DFT results

With r2SCANh, we obtain for PbSc2Se4 in Pnma (in the unit cell of Sc2PbS4) a theoretical band gap of 2.0 eV.
With PBE, we obtain for NaLiAl2O4 in C2/m a theoretical band gap of 5.6 eV.
Calculations on AlGa3P2As2 in Pm (+1.6% equibiaxial strain in (001)) with GFN1-xTB (tight binding) yield an energy relative to the unstrained cell of 4.480 meV/atom and a mean in-plane stress, positive in tension of 1.967 GPa.
With PBEsol, we obtain for Sn4S5Se3 in Cm (+1.6% [100] uniaxial strain) an energy relative to the unstrained cell of 1.169 meV/atom and a uniaxial stress, positive in tension of 0.993 GPa.
Calculations on W2Nb2S7Se in P3m1 (+3% [1-100] uniaxial strain) with LDA (remark: doubtful) yield a density of states within about 0.4 eV of the Fermi level of 0.366 states/eV per atom.
Calculations on VSiC2 in P3m1 with PBEsol yield a formation energy of 0.1 eV per atom.
With rVV10, we obtain for Pb2ZnF6 in I4/mmm a hole mass (harmonic mean over directions) of 1.192 m_e.
With PBEsol, we obtain for HfVSn2S8 in C2/m (on the lattice of TiVSn2S8) a magnetic moment of 0.1 μB per atom.
Calculations on Zr2CAl MAX phase in P63/mmc with SevenNet-0 (machine-learned potential) yield an elastic constant C44 of 48.62 GPa, a Poisson's ratio (Hill average) of 0.333, a longitudinal speed of sound in a polycrystal of 5.890 km/s, a transverse speed of sound in a polycrystal of 2.949 km/s and an elastic Debye temperature of 378.7 K.
Experimentally, unstrained InAgSe2 (chalcopyrite, I-42d) has a = 6.102, c = 11.69 Å (298 K) and a density of 5.81 g/cm³ (X-ray). With PBEsol, we obtain for chalcopyrite InAgSe2 (-1% equibiaxial strain in (001)) a lattice constant a of 6.001 Å, a lattice constant c of 12.06 Å, a density of 5.822 g/cm³, a mean distance to the nearest neighbour of 2.601 Å, a shortest distance from Ag to its first shell of neighbours of 2.599 Å and a longest distance from Ag to its first shell of neighbours of 2.599 Å.
Calculations on Ti2CS2 in I4/mmm (-0.5% equibiaxial strain in (001)) with r2SCAN+rVV10 yield a theoretical band gap of 0.0 eV.
Calculations on Al5W2N7 in P-6m2 (in the unit cell of W2Mo5N7) with PBEsol yield a density of states within about 0.4 eV of the Fermi level of 0.133 states/eV per atom.
With MACE-MPA-0 (machine-learned potential), we obtain for CrLaKO4 in I4mm a shear modulus (Hill average) of 33.56 GPa, a Young's modulus (Hill average) of 90.08 GPa, an elastic constant C11 of 158.1 GPa, an elastic constant C12 of 53.39 GPa, an elastic constant C13 of 75.43 GPa and an elastic constant C33 of 131.5 GPa.
With PBE+U, we obtain for RuCo2Sr5O10 in I4/mmm a volume of 14 Å³ per atom.
Calculations on Nb2S5 in I4/mmm with PET-MAD-S 1.6 (machine-learned potential) yield a volume of 34 Å³ per atom.
With SCAN, we obtain for PbAgPtMn in F-43m a magnetic moment of 1.1 μB per atom.
With EAM (force field), we obtain for Mg2AuAg in Fm-3m (+1.5% biaxial strain in the (111) plane) an energy relative to the unstrained cell of 4.760 meV/atom and a mean in-plane stress, positive in tension of 2.553 GPa.
With PBEsol, we obtain for Al2BiLaO6 in R32 (shear strain of +3.38% between the [1-100] and [0001] directions) (remark: doubtful: the cells may differ in a second way, such as a distortion that only some of them made, so their differences needn't come from the stated change) a hole mass (harmonic mean over directions) of 1.429 m_e, an energy relative to the unstrained cell of 2.412 meV/atom and a shear stress of 3.006 GPa.
With AM05, we obtain for Sn3Si4Ge7 in R3m (R3m order with 14% unlike pairs) an energy relative to the R3m order with 29% unlike pairs of -0.158 meV/atom.
Calculations on W4S3Se5 in Cm (Cm order with 50% unlike pairs) with PBE0@PBE yield a theoretical band gap of 2.0 eV.
Calculations on Ni2Co4FeMn in P3m1 with r2SCAN yield a magnetic moment of 1.8 μB per atom.
Calculations on ZrO2 in P42/nmc (+1.12% shear strain between [110] and [001]) with PBEsol yield a mean distance to the nearest neighbour of 2.073 Å, a shortest distance from O to its first shell of neighbours of 2.073 Å and a longest distance from O to its first shell of neighbours of 2.075 Å.
Calculations on TiSiC2 in P3m1 with HSEsol yield a theoretical band gap of 1.8 eV.
With AM05, we obtain for θ-Al2O3 a hole mass (harmonic mean over directions) of 3.759 m_e.
With PBEsol, we obtain for L21 ZnNi2Ge (under 3 GPa) a density of states within about 0.2 eV of the Fermi level of 0.455 states/eV per atom and a mean Fermi velocity of 6.617 10⁵ m/s.
With LDA, we obtain for AgCu3Nb2 in R-3m a volume of 14 Å³ per atom.
With PBEsol, we obtain for WTaC2 in P-6m2 a volume of 12 Å³ per atom.
With PBE, we obtain for TaHfSSe3 in P3m1 (in the unit cell of HfVSSe3) a density of states within about 0.4 eV of the Fermi level of 0.333 states/eV per atom.
With r2SCAN, we obtain for a two-dimensional structure of Mo2Te3S (in-plane strain: +2.4%, biaxial) a lowest optical phonon at the zone centre (negative if imaginary) of 83.58 cm⁻¹.
Calculations on CdPbSe2 in R-3m with PBEsol yield a bulk modulus of 63 GPa.
Calculations on L12 ScIr3 in Pm-3m with PBE yield a volume of 15 Å³ per atom.
Calculations on W3MoS8 in Pmm2 (+1.6% biaxial strain in the (010) plane) with GFN1-xTB (tight binding) yield a hole mass (harmonic mean over directions) of 0.785 m_e, an energy relative to the unstrained cell of 5.997 meV/atom and a mean in-plane stress, positive in tension of 3.412 GPa.